formula  space group  functional  remark  resistivity ρ at 300 K [μΩ·cm]
ordered TiIn₀.₅Ga₀.₅  P4/mmm, #123  r2SCAN  -  17.1
Sc3Ru2Al  P4/mmm  r2SCAN  -  10.2
zirconium titanium tin phosphide (Zr₃Ti₃Sn₂P)  P6̄2m, #189  PBEsol  doubtful  47.2
Ca-Cu-Al compound Ca₂CuAl₇  P4mm, #99  r2SCAN  -  13.2
VPd  Pmma  PBEsol  -  29.2
tungsten niobium boride (W₂NbB₂)  P4/mbm, #127  PBEsol  -  28.7
scandium aluminum carbide (Sc₃AlC)  Cmmm, #65  r2SCAN  doubtful  98.1
Sc-Au-Ag compound ScAuAg₂  P4mm, #99  PBEsol  -  13.3
tantalum tungsten boride (TaWB)  Cmcm, #63  r2SCAN  -  13.2
hafnium titanium aluminum carbide (HfTi₂AlC₄)  Pmmm, #47  PBEsol  -  22.3
strontium iridium indium silicide (Sr₂Ir₂InSi)  P4mm, #99  r2SCAN  -  40.6
Sc2P  P4/nmm  PBEsol  -  36.6